{"formula": "monoclinic hafnium oxide", "case": "La_{Hf}-W_{Hf} complex, charge +1, atom: O with 1 W at 1.89 Å and 2 Hf at 2.21 to 2.24 Å, 1.9 Å from the defect", "xc": "PBEsol ΔSCF on r2SCAN geometries", "remark": "such values missed their lab check", "O 1s core-level shift relative to the same site in the perfect crystal [eV]": 1.00, "O 1s core-level binding energy shift relative to the average over O sites in the perfect crystal [eV]": 0.76}
{"formula": "α-cristobalite SiO2(101) with a single-silanol density of 4.9 nm⁻²", "case": "band of the bend of OH bonded to Hf and Zr (the higher in wavenumber of 2 such; one mode per cell) at the reacting site after the step Hf-O-H* + Zr(NMe2)4 → Hf-O-Zr(NMe2)3* + HNMe2 (earlier: HfCl4 binds at O-H and loses Cl as HCl, then H2O replaces the grafted group's Cl with OH, releasing HCl (three times)), cell area 1.6 nm²", "xc": "r2SCAN+rVV10", "remark": "such values missed their lab check in r2SCAN+rVV10; the product may have lower forms", "band position (harmonic approximation) [cm^-1]": 663, "ν̃_harm with H replaced by ²H [cm^-1]": 483}